DFT results

r²SCAN+rVV10 run on rhombohedral strontium molybdenum oxide Sr3MoO6 [R-3] finished: net magnetic moment μ = 0.00 Bohr magnetons per atom